Simulation summary

We ran r2SCAN on Hf1 Pb1 S3 in Pnma, no. 62 (remark: without LO-TO splitting) and found that its top optical phonon is 333 cm-1. We ran r2SCAN on perovskite-type NdRh₃B and found that its nearest neighbours (Rh–B) is 2.11 Å and its nearest neighbours (Nd–Rh) is 2.99 Å. We ran r2SCAN+rVV10 on Ag1 La1 Se3 Sr1 in Pnma, no. 62 (remark: without LO-TO splitting) and found that its top optical phonon is 199 cm-1. We ran r2SCAN with spin–orbit coupling on Ge1 In7 O8 Rh1 in F4̄3m, no. 216 (remark: The undoped crystal's own electrons and holes change the coefficient by 10 μV/K or more up to 10¹⁹ per cm³ at 900 K, and the second set's often at heavier doping and lower temperature too. Those values hang on the gap, and on giving electrons and holes the same relaxation time. r2SCAN usually makes a gap too narrow. HSE06 gives these bands a gap of 1.66 eV; The holes are so heavy that they may hop rather than move in bands, which the calculation assumes) and found that its undoped Seebeck coefficient with scattering by density of states (900 K) is -489 μV/K. We ran r2SCAN+rVV10 on indium iodate (In(IO₃)₃) in R3̄, no. 148 and found that its rms displacement along one axis at 298 K (In) is 0.099 Å, its rms displacement along one axis at 298 K (I) is 0.109 Å and its rms displacement along one axis at 298 K (O) is 0.131 Å. When Cd1 Na4 P2 in R3̄m, no. 166 (evaluated at temperature T = 300 K) is calculated with r2SCAN+rVV10, the lattice thermal conductivity (a) is 2.6 W/(m K), the lattice thermal conductivity (b) is 2.6 W/(m K) and the lattice thermal conductivity (c) is 2.3 W/(m K). We ran r2SCAN on As1 Ca1 P1 in Pm, no. 6 (evaluated at temperature T = 300 K) and found that its frequency below which heat is carried (50%) is 60 cm-1 and its frequency below which heat is carried (90%) is 144 cm-1. We ran r2SCAN with spin–orbit coupling on electrons in MgHfPt2Sb2 in I-42d (remark: The undoped crystal's own electrons and holes change the coefficient by 10 μV/K or more up to 10¹⁸ per cm³ at 300 K, up to 10¹⁹ at 600 K and up to 10²⁰ at 900 K, and the second set's often at heavier doping and lower temperature too. Those values, of which some even have their sign reversed, hang on the gap, and on giving electrons and holes the same relaxation time. HSE06 gives these bands a gap of 0.07 eV) and found that its Seebeck coefficient at 900 K (doping 1e+18 per cm³) is 25 μV/K, its Seebeck coefficient at 900 K (doping 1e+19 per cm³) is -21 μV/K and its Seebeck coefficient at 900 K (doping 1e+20 per cm³) is -130 μV/K. We ran r2SCAN on Be1 Cr1 S7 Sm3 in P6₃, no. 173 (evaluated at temperature T = 600 K) and found that its lattice thermal conductivity (a) is 1.0 W/(m K), its lattice thermal conductivity (b) is 1.0 W/(m K) and its lattice thermal conductivity (c) is 2.0 W/(m K). When electrons in Ag1 Cs2 Nb1 S4 in Fddd, no. 70 is calculated with HSE06 with spin–orbit coupling, the Seebeck coefficient at 300 K (doping 1e+18 per cm³) is -681 μV/K, the Seebeck coefficient at 300 K (doping 1e+19 per cm³) is -482 μV/K, the Seebeck coefficient at 300 K (doping 1e+20 per cm³) is -284 μV/K and the Seebeck coefficient at 300 K (doping 1e+21 per cm³) is -98 μV/K. We ran r2SCAN on Au3 P7 Sn1 in P2₁/m, no. 11 (evaluated at temperature T = 300 K) and found that its cubic forces at classical thermal displacements percent of harmonic is 17, its four phonon percent of heat carrying phonons scattering is 11 and its tunnelling percent of conductivity is 7. When Co3 F6 O6 Sb4 in R3, no. 146 (evaluated at temperature T = 300 K) is calculated with r2SCAN+U, the frequency below which heat is carried (50%) is 47 cm-1 and the frequency below which heat is carried (90%) is 224 cm-1.